According to r²SCAN+rVV10, Cl-terminated Si(100)-(2×1), one Cl per dimer atom, after substituting F for 6.8 Cl per nm² (cell area 1.18 nm²) (remark: this method missed its lab check on level shifts) has an energy of the slab's highest occupied electronic state, with the vacuum level at zero of -6.71 eV and a conduction band minimum of the slab relative to vacuum of -5.48 eV.

According to r²SCAN+rVV10, HF-exposed hydroxylated m-ZrO2(-111) (starting surface 4.5 bridging OH/nm², HF uptake 0.8 per nm²) (cell area 1.33 nm²) (remark: a rebuilt layer, which a real surface needn't reach) has an energy of the slab's highest occupied electronic state, with the vacuum level at zero of -6.59 eV and a conduction band minimum of the slab relative to vacuum of -2.22 eV.

According to HSE06-D3(BJ)//r²SCAN+rVV10, LaF3 (0001) (cell area 1.33 nm²) has an energy of the slab's highest occupied electronic state, with the vacuum level at zero of -10.04 eV and a conduction band minimum of the slab relative to vacuum of -1.01 eV.

According to r²SCAN+rVV10, a neutral S atom on C's site in hydrogen-terminated 4H-SiC(000-1) surface (simulation cell of area 0.98 nm²) (remark: includes a rearrangement of the surface; its k-points omit Γ, so the gap may be too wide) has a highest occupied level of the slab (with S in the third atomic layer, relative to vacuum) of -1.77 eV, a lowest unoccupied level of the slab (with S in the third atomic layer, relative to vacuum) of -0.73 eV, a highest occupied level of the slab (with S in the fifth atomic layer, relative to vacuum) of -1.67 eV and a lowest unoccupied level of the slab (with S in the fifth atomic layer, relative to vacuum) of -0.93 eV.

At the r²SCAN+rVV10 level, the etch step (*N)2(*NH)Si(NH2) + HCl(g) → (*N)2(*NH)SiCl + NH3(g) (HCl replacing NH2) on amorphous Si3N4 slab bearing 4.3 NH2 and 4.3 NH per square nanometer of surface (Si site, reactant r(Si-N) = 1.71, 1.71, 1.81, 1.85 Å, rupture of the 1.71 Å bond, A_cell = 1.16 nm²) (remark: one patch of a glass that a learned potential made; one site of one small amorphous model; the surface is metastable, as it has a lower form) shows a HOMO level of the slab before the etch step (E_vac = 0) of -4.52 eV and a lowest unoccupied level of the slab relative to the vacuum level before reaction of -0.78 eV.

At the r²SCAN+rVV10 level, the etch step (*O)3SiF + H2O(g) + H2O(g) → (*O)2SiF(OH) + *OH + H2O(g) (H2O breaking the Si-O back bond, with a second H2O as the proton's relay) on α-cristobalite SiO2(101) slab terminated by 4.9 single Si–OH groups per nm² of surface (in-plane cell area of 1.63 nm²) shows a HOMO level of the slab before the etch step (E_vac = 0) of -8.21 eV, a lowest unoccupied level of the slab relative to the vacuum level before reaction of -1.53 eV and a change in outward dipole moment per cell from the initial surface to the transition state of 0.27 e Å.

According to r²SCAN+rVV10, the etch step (*Ge)(*GeH)(*Si)Si(OH) + HF(g) → (*GeH)(*Si)SiF(OH) + *GeH (HF breaking the Si-Ge back bond) on slab of Si0.5Ge0.5(100) with OH and H bonded to the Si and Ge atoms of each dimer, respectively, on alternating sides of the row (Si site, nearest neighbors before the step: O 1.66 Å, Si 2.36 Å, Ge 2.39 Å, Ge 2.47 Å, bond broken: 2.39 Å, cell area: 1.22 nm²) (remark: its k-points omit Γ, so the gap may be too wide; one random arrangement of the alloy) has a HOMO level of the slab before the etch step (E_vac = 0) of -4.72 eV and a lowest unoccupied level of the slab relative to the vacuum level before reaction of -3.24 eV.

At the r²SCAN+rVV10 level, the etch step (*C)3Si(OH) + HF(g) + H2O(g) → (*C)3SiF + H2O(g) + H2O(g) (HF replacing OH, with H2O as the proton's relay) on OH/4H-SiC(0001) (1 OH per surface Si site) (in-plane cell area of 0.98 nm²) (remark: on the hexagonally stacked one of this polytype's two terraces) shows a HOMO level of the slab before the etch step (E_vac = 0) of -5.79 eV, a lowest unoccupied level of the slab relative to the vacuum level before reaction of -3.01 eV, a slab HOMO energy vs. vacuum after reaction, with any gas-phase product removed of -5.90 eV and a position of the slab's lowest empty electronic level after the step and loss of any gaseous product (vacuum level set to zero) of -3.13 eV.

According to r²SCAN+rVV10, Ge(100)-p(2×2) + 1.6 HF/nm², adsorbed on the bare buckled-dimer surface (cell area 1.28 nm²) (remark: this method missed its lab check on level shifts) has an energy of the slab's highest occupied electronic state, with the vacuum level at zero of -5.56 eV and a conduction band minimum of the slab relative to vacuum of -4.81 eV.

At the r²SCAN+rVV10 level, the reaction O-H* + ZrCl4 → O-ZrCl3* + HCl (first ligand exchange) on hydroxylated monoclinic HfO2(001), with 7.6 bridging OH per nm² (simulation cell of area 1.06 nm²) shows an E_HOMO (slab, vs. vacuum, before reaction) of -7.11 eV, a slab LUMO energy relative to vacuum before the reaction step of -2.31 eV and a change in outward dipole moment per cell from the initial surface to the transition state of -0.70 e Å.

At the r²SCAN+rVV10 level, wurtzite ZnO(0001), hydroxylated (5.6 bridging OH nm⁻²), after HCl uptake of 3.7 nm⁻² (cell area 1.08 nm²) (remark: a rebuilt layer, which a real surface needn't reach; the polar slab has an unscreened field) shows an energy of the slab's highest occupied electronic state, with the vacuum level at zero of -6.60 eV and a conduction band minimum of the slab relative to vacuum of -4.86 eV.

At the r²SCAN+rVV10 level, a neutral Ge atom on C's site in H-covered diamond(111) (simulation cell of area 0.88 nm²) (remark: its k-points omit Γ, so the gap may be too wide) shows a highest occupied level of the slab (with Ge in the eighth atomic layer, relative to vacuum) of -3.58 eV and a lowest unoccupied level of the slab (with Ge in the eighth atomic layer, relative to vacuum) of -0.59 eV.

At the r²SCAN+rVV10 level, the etch step *Al + *NH2 + HF(g) → *Al-F + NH3(g) (HF turning NH2 into NH3) on AlN(10-10) with each topmost Al capped by one NH2 and each topmost N by one H (in-plane cell area of 0.93 nm²) shows a HOMO level of the slab before the etch step (E_vac = 0) of -5.28 eV, a lowest unoccupied level of the slab relative to the vacuum level before reaction of -1.13 eV, a slab HOMO energy vs. vacuum after reaction, with any gas-phase product removed of -5.56 eV and a position of the slab's lowest empty electronic level after the step and loss of any gaseous product (vacuum level set to zero) of -1.38 eV.

According to r²SCAN+rVV10, an inhibitor layer of acetylacetone (enol) (bound by Hacac + OH* → C5H7O2* + H2O) on Cu2O(100) with a bridging OH density of 5.6 nm⁻², as a model of the native oxide on Cu (1.43 nm² supercell, coverage of 0.7 molecules/nm²) has a top of the occupied states of the slab on the absolute (vacuum) energy scale of -3.83 eV and a conduction band minimum of the slab relative to vacuum of -2.71 eV.

According to r²SCAN+rVV10, the etch step CF4(g) → CF3 (on 1 Ga and 1 N) + F (on 1 Ga) (CF4 breaking its C-F bond) on clean GaN(10-10) (in-plane cell area of 0.99 nm²) has a HOMO level of the slab before the etch step (E_vac = 0) of -5.87 eV, a lowest unoccupied level of the slab relative to the vacuum level before reaction of -3.95 eV and a change in outward dipole moment per cell from the initial surface to the transition state of 0.10 e Å.

At the r²SCAN+rVV10 level, an inhibitor layer of hexamethyldisilazane (bound by SiMe3(NHSiMe3) + H* → SiC3H9* + SiC3H11N) on a-Al2O3 (7.2 OH/nm²) (1.11 nm² supercell, coverage of 0.9 molecules/nm²) (remark: one patch of a glass that a learned potential made; the slab has a lower form; this layer may not form) shows a top of the occupied states of the slab on the absolute (vacuum) energy scale of -6.50 eV and a conduction band minimum of the slab relative to vacuum of -2.17 eV.